Calculated properties

1. Ti4AgN2 (Cmcm): r2SCAN meta-GGA main component V_zz of the EFG tensor at Ag 7.44 ×10²¹ V/m², asymmetry parameter of the electric field gradient at Ag 0.77, main component V_zz of the EFG tensor at N 0.05 ×10²¹ V/m², asymmetry parameter of the electric field gradient at N 0.52, abs(C_Q) for N 0.026 MHz, highest nuclear quadrupole resonance frequency of nitrogen 0.023 MHz
2. C23H16O (P-1): r2SCAN+rVV10 main component V_zz of the EFG tensor at O -18.1 ×10²¹ V/m², asymmetry parameter of the electric field gradient at O 0.28, abs(C_Q) for O 11.2 MHz, highest nuclear quadrupole resonance frequency of oxygen 3.31 MHz
3. Cs3FeO4 (Imm2): r2SCAN+U main component V_zz of the EFG tensor at Fe -10.2 ×10²¹ V/m², asymmetry parameter of the electric field gradient at Fe 0.71
4. Sb2XeF14 (P-1): r2SCAN+rVV10 main component V_zz of the EFG tensor at Xe -252 ×10²¹ V/m², asymmetry parameter of the electric field gradient at Xe 0.06, abs(C_Q) for Xe 694 MHz, highest nuclear quadrupole resonance frequency of xenon 347 MHz